Simulation summary

calcium silver telluride (CaAg₂Te₂) (space group No. 164); r2SCAN+rVV10; mean atomic volume 27 Å3/atom
intermetallic RuPdAl₂ (space group No. 225); DFT-r2SCAN; planar-surface αs 45 %; plasmonic quality factor −ε1/ε2 at 633 nm 0.15; reflectance R at λ = 633 nm 52 %; visible light transmission (VLT) at 10 nm film thickness 35 %; reflectance contrast between polarisations at 633 nm 0 points; intermediate-to-maximum principal plasma frequency ratio 1
CaTlIn (space group P63mc); DFT-r2SCAN; magnetic moment per atom 0.0 μB/atom
BaSn4Ta4O15 (space group Cm); DFT-r2SCAN; ρ 6.97 g/cm^3; energy relative to competing phases 95 meV atom⁻¹; cohesive energy 6.24 eV per atom
hafnium niobium hydride (Hf₂Nb₃H) (space group No. 119); a learned potential, which relaxed it where DFT didn't; volume after relaxation with a machine-learning potential only 16.80 Å3/atom; ML-potential formation energy at its own relaxed geometry -0.083 eV per atom; energy above the hull after geometry optimization with a machine-learning force field alone 61 meV atom⁻¹
KNbMoO6 (space group P1); DFT-r2SCAN; mean atomic volume 14 Å3/atom
Ti₃N₂H (space group No. 160); DFT-r2SCAN; ρ 5.00 g/cm^3; cohesive energy 5.84 eV per atom; total DOS at the Fermi energy 0.385 per eV per atom
sodium silver scandium sulfide (NaAgSc₂S₄) (space group No. 12); DFT-r2SCAN; ρ 3.67 g/cm^3